According to DFT (r2SCAN), one impact of a neutral 50 eV Ar atom on Si(100)-2×1 fully covered by Br-Si-Si-Br dimers (incident at 75° from the normal, on a line that passes 1.18 Å from Br 2.1 Å above the top and 0.66 Å from Br 2.1 Å above the top, slab at 0 K, at the moment of the greatest force on the projectile) (remark: not checked against measurements; one trajectory, not a mean) has an E_pot relative to the resting slab plus the isolated projectile of 8.23 eV. According to PBEsol on r²SCAN geometries, one impact of a neutral 25 eV Ar atom on β-Si3N4(0001) with 6.0 NH2 and 6.0 NH per nm², after 6.0 exchanges per nm² of NH2 for Cl (incident along the normal, aimed at a point 0.1 Å from the highest Si atom, on a line that passes 1.00 Å from Cl 1.7 Å above the top and 0.10 Å from Si 0.1 Å below the top, slab at 0 K, at the moment of the greatest force on the projectile) (remark: not checked against measurements; one trajectory, not a mean) has an E_pot relative to the resting slab plus the isolated projectile of 8.57 eV. At the PBEsol on r²SCAN geometries level, one impact of a neutral 15 eV Ar atom on bare W(110) plus 14.2 O/nm² (normal incidence, aimed 0.1 Å from the highest atom (O), path passing 0.11 Å from O 1.2 Å above the top and 1.60 Å from W at the top, slab at 0 K, at peak force on the projectile) (remark: not checked against measurements; one trajectory, not a mean) shows an E_pot relative to the resting slab plus the isolated projectile of 7.11 eV. According to PBEsol on r²SCAN geometries, one impact of a neutral 5 eV H atom on WSe2 in the monolayer limit (incident along the normal, aimed at a point 0.1 Å from the highest W atom, on a line that passes 1.84 Å from Se at the top and 1.87 Å from Se at the top, slab at 0 K, at the moment of the greatest force on the projectile) (remark: not checked against measurements; one trajectory, not a mean) has an E_pot relative to the resting slab plus the isolated projectile of 4.76 eV.